Calculated properties

amorphous InGaZnO_x (In/Ga/Zn molar ratio 4/2/3), O atom (bonded to 4 In; 3.58 Å from the defect) at an O vacancy (charge 0; the missing O was bonded to 1 In, 1 Ga and 1 Zn; nearest metals Ga at 1.5 Å, Zn at 1.6 Å, In at 2.1 Å, In at 3.2 Å and In at 3.4 Å) | r2SCAN (remark: not checked against measurements; a learned potential made the glass; with the core hole its sign may differ) | initial-state O 1s binding-energy shift (relative to its element's mean in the defect-free film): 0.33 eV | initial-state O 1s binding-energy shift (relative to the same atom without the defect): -0.01 eV
amorphous InGaZnO_x (In/Ga/Zn molar ratio 2/1/3), In atom (bonded to 6 O at 2.09 to 2.36 Å), defect-free, quenched sample 1 | HSE06 on r2SCAN geometries (remark: such values missed their lab check, which had only other elements; a learned potential made the glass; the sign means little, as η is near 1) | quadrupole coupling C_Q of ¹¹⁵In: -185 MHz
reactant complex of the gas-phase abstraction Ru(EtCp)2 + H → Ru(cyclo[C(CHCH3)CHCHCHCH])(EtCp) + H2, doublet | PW6B95-D3(BJ)//ωB97X-D3(BJ) (remark: not checked against measurements) | enthalpy at 298 K relative to the separated reactants: -1.3 kJ/mol
tetragonal HfO2 (P42/nmc) whose O sites are 3.12% vacant, uncompensated, stress-free, Hf32O62 cell | HSE06 on r2SCAN+rVV10 geometries (remark: not checked against measurements) | highest filled level relative to the polar Pca21 phase's (aligned at the anions): 0.29 eV | lowest empty level relative to the polar Pca21 phase's (aligned at the anions): 0.29 eV
O3 adsorbed on Ir(111), with a quarter layer of O in fcc hollows (2×2), coverage 0.98 per nm², intact | r2SCAN+rVV10 (remark: at best metastable, as a reacted form is lower in r2SCAN+rVV10) | deformation energy of the surface: 0.19 eV | deformation energy of the adsorbate: 0.91 eV | interaction energy of the deformed adsorbate and surface: -3.87 eV | nonlocal dispersion term of the adsorption energy: -0.32 eV | zero-point energy change on adsorption: 0.03 eV | highest harmonic wavenumber of the adsorbate: 844 cm-1
single W adatom on diamond(111), with one H on each top C atom | r2SCAN+rVV10 (remark: this method missed its lab check on barriers; a lower site between the capping atoms may have been missed) | hopping diffusion barrier in the easiest direction: 0.004 eV
SiH2Cl2 adsorbed on 4H-SiC(0001), with one H on each top Si atom, coverage 1.02 per nm², intact | r2SCAN+rVV10 | deformation energy of the surface: 0.00 eV | deformation energy of the adsorbate: 0.00 eV | interaction energy of the deformed adsorbate and surface: -0.24 eV | nonlocal dispersion term of the adsorption energy: -0.19 eV | zero-point energy change on adsorption: 0.01 eV | highest harmonic wavenumber of the adsorbate: 2276 cm-1
oxygen vacancy in a stack of (001)-oriented monoclinic HfO2 between two TiN(111) electrodes, 2.1 Å from the electrode's outer plane at interface 1, at a site bonded to 2 Hf + 1 Ti, 6.3×10¹³ per cm² | HSE06 (remark: one site in one model) | number of Bader electrons that the electrode gains from the defect: -0.04
Si-for-Hf substitution in the amorphous HfO2 layer of an Pt(111)-electrode stack, 3.2 Å from the electrode's outer plane at interface 1, in the amorphous HfO2, at a site bonded to 6 O, 9.9×10¹³ per cm² | LAK (remark: one site in one model; run without spin; not checked against measurements) | formation energy at the electrode's Fermi level (against Si and hcp Hf): 2.39 eV
a-InGaZnO4 model prepared by cooling at 3 K/ps, In atom (with a share of the trapped electrons; neighbours O at 2.13, 2.16, 2.20 and 2.32 Å; nearest metal Ga at 3.11 Å; 1.41 Å from the defect) at an O vacancy (charge 0; the missing O was bonded to 3 In and 1 Zn; nearest metals In at 1.4 Å, In at 2.0 Å, In at 2.7 Å, Zn at 2.7 Å and Ga at 3.1 Å) | LAK ΔSCF on r2SCAN geometries (remark: not checked against measurements; a learned potential made the glass; it may ionize in a larger cell) | core-level In 3d binding-energy shift (relative to its element's mean in the defect-free film): -0.82 eV
Ru thermal ALD on Ru(10-15) with Ru(acac)3 as precursor, O3 as first co-reactant and H2 as second co-reactant, doses: 10 Pa for 2 s then 100 Pa for 10 s then 100 Pa for 10 s, with 5 s purges, acac: acetylacetonate | a mean-field microkinetic model on RPBE//rev-vdW-DF2 (worse than guessing on published processes) (remark: this model missed its lab check; every site acts as a step edge in the model; the precursor already loosens a ligand as it lands; the model has no sink for the precursor's carbon, so any that stays limits growth; etching; that may be false, as this functional puts deposition too far uphill; the outcome rests on a by-product's vapour pressure, which is very unsure; etching may be this functional's error) | net Ru growth per cycle (400 °C): -22000 atoms/nm²
zinc-blende indium(III) phosphide [F-43m], iron interstitial | HSE06 (remark: a lower state may be missing; less sure for a partly filled d or f shell; this method missed its lab check) | transition level above valence band (+2/+1): 0.64 eV | transition level below conduction band (+2/+1): 0.78 eV
beta-trisilicon tetranitride, nitrogen vacancy, charge -2, spin 1/2, on the N site with 3 Si at a mean 1.74 Å, about Cs symmetry, nucleus: Si with 4 N at 1.70 to 1.75 Å, 3.23 Å from the atom with the most spin | HSE06 | net spin on the atom (in its Voronoi cell): 0.018 electrons | net s spin on the atom (in its PAW sphere): 0.007 electrons | net p spin on the atom (in its PAW sphere): 0.008 electrons | net d spin on the atom (in its PAW sphere): 0.002 electrons
2-atom Ta cluster adsorbed on H-passivated Si(100)-2×1, one H bonded to every dimer atom, lowest form found, including any reaction with the surface | rev-vdW-DF2 (remark: the same calculation in r2SCAN+rVV10 missed its lab check; it reacts with the surface, and a lower structure may well be missing) | binding energy per atom against isolated adatoms (positive if bound): 0.88 eV | energy per atom relative to the bulk metal: 2.36 eV | binding energy per atom against free atoms (positive if bound): 5.89 eV
polar orthorhombic (Pca21) ZrO2 with Ce on 9.38% of the cation sites, stress-free, one quasi-random Zr29Ce3O64 cell, uniform polarization reversal through the tetragonal structure | r2SCAN (remark: the same calculation in r2SCAN+rVV10 missed its lab check; real films switch at far lower fields) | intrinsic coercive field from the path's steepest slope (forward): 7.6 MV/cm | intrinsic coercive field from the path's steepest slope (backward): 6.9 MV/cm
polar orthorhombic (Pca21) HfO2 with Mg on 6.25% of the cation sites and compensating vacancies on 3.12% of the O sites, (111) film at +2% biaxial strain, one quasi-random Hf30Mg2O62 cell, single domain, axis 1 the long one and 3 along the polarization as counted from fluorite | LDA (remark: not checked against measurements) | piezoelectric constant d33,f of a clamped film (along its normal): 4.52 pm/V